We ran binary-encounter-Bethe (BEB) theory on G0W0 levels//ωB97X-D3(BJ) on gaseous Mo(Me-amd)2 (name: bis(N,N'-dimethylacetamidinato)molybdenum) (remark: not checked against measurements) and found that its maximum total electron-impact ionization cross section is 40.8 Å² and its energy of the electron-impact ionisation cross-section maximum is 70 eV.

When gaseous Co(MeCp)H (name: hydrido(methylcyclopentadienyl)cobalt) is calculated with binary-encounter-Bethe (BEB) theory on G0W0 levels//ωB97X-D3(BJ) (remark: not checked against measurements), the maximum total electron-impact ionization cross section is 18.1 Å² and the energy of the electron-impact ionisation cross-section maximum is 80 eV.

When gaseous V(NEtMe)3 (name: tris(ethylmethylamido)vanadium) is calculated with binary-encounter-Bethe (BEB) theory on G0W0 levels//ωB97X-D3(BJ) (remark: not checked against measurements), the maximum total electron-impact ionization cross section is 40.5 Å² and the energy of the electron-impact ionisation cross-section maximum is 73 eV.

We ran binary-encounter-Bethe (BEB) theory on G0W0 levels//ωB97X-D3(BJ) on gaseous SeH(NMe2) (name: (dimethylamido)hydridoselenium) (remark: this method missed its lab check) and found that its maximum total electron-impact ionization cross section is 13.3 Å².

When gaseous GaBr3(PMe3) (name: tribromo(trimethylphosphine)gallium) is calculated with binary-encounter-Bethe (BEB) theory on Hartree-Fock orbitals with an ωB97M-V threshold (remark: this method missed its lab check), the maximum total electron-impact ionization cross section is 25.9 Å².

We ran binary-encounter-Bethe (BEB) theory on G0W0 levels//ωB97X-D3(BJ) on gaseous Hf(allyl)(NMe2)3 (name: (allyl)tris(dimethylamido)hafnium) (remark: not checked against measurements) and found that its maximum total electron-impact ionization cross section is 40.6 Å² and its energy of the electron-impact ionisation cross-section maximum is 71 eV.

We ran binary-encounter-Bethe (BEB) theory on Hartree-Fock orbitals with an ωB97M-V threshold on gaseous P(iPr)3 (name: triisopropylphosphine) (remark: this method missed its lab check) and found that its maximum total electron-impact ionization cross section is 27.8 Å².

We ran binary-encounter-Bethe (BEB) theory on G0W0 levels//ωB97X-D3(BJ) on gaseous PhOMe (name: anisole) (remark: this method missed its lab check) and found that its maximum total electron-impact ionization cross section is 18.6 Å².

We ran binary-encounter-Bethe (BEB) theory on G0W0 levels//ωB97X-D3(BJ) on gaseous CH2FCl (name: chlorofluoromethane) (remark: this method missed its lab check) and found that its maximum total electron-impact ionization cross section is 6.91 Å².

We ran binary-encounter-Bethe (BEB) theory on G0W0 levels//ωB97X-D3(BJ) on gaseous NbCl5(CO) (name: carbonylpentachloroniobium) (remark: not checked against measurements) and found that its maximum total electron-impact ionization cross section is 24.3 Å² and its energy of the electron-impact ionisation cross-section maximum is 72 eV.

We ran binary-encounter-Bethe (BEB) theory on Hartree-Fock orbitals with an ωB97M-V threshold on gaseous GeMe3(NH2) (name: aminotrimethylgermane) (remark: this method missed its lab check) and found that its maximum total electron-impact ionization cross section is 14.8 Å².

We ran binary-encounter-Bethe (BEB) theory on G0W0 levels//ωB97X-D3(BJ) on gaseous CHBrI2 (name: bromodiiodomethane) (remark: this method missed its lab check) and found that its maximum total electron-impact ionization cross section is 17.6 Å².

When gaseous Zn(NMe2)2 (name: bis(dimethylamido)zinc) is calculated with binary-encounter-Bethe (BEB) theory on Hartree-Fock orbitals with an ωB97M-V threshold (remark: this method missed its lab check), the maximum total electron-impact ionization cross section is 18.9 Å².

We ran binary-encounter-Bethe (BEB) theory on G0W0 levels//ωB97X-D3(BJ) on gaseous VCl3(OEt) (name: trichloro(ethoxo)vanadium) (remark: not checked against measurements) and found that its maximum total electron-impact ionization cross section is 20.8 Å² and its energy of the electron-impact ionisation cross-section maximum is 76 eV.

We ran binary-encounter-Bethe (BEB) theory on G0W0 levels//ωB97X-D3(BJ) on gaseous Sn(SiMe3)Cl3 (name: trichloro(trimethylsilyl)tin) (remark: this method missed its lab check) and found that its maximum total electron-impact ionization cross section is 26.8 Å².

When gaseous IrCp(PMe3) (name: (cyclopentadienyl)(trimethylphosphine)iridium) is calculated with binary-encounter-Bethe (BEB) theory on G0W0 levels//ωB97X-D3(BJ) (remark: not checked against measurements), the maximum total electron-impact ionization cross section is 36.1 Å² and the energy of the electron-impact ionisation cross-section maximum is 66 eV.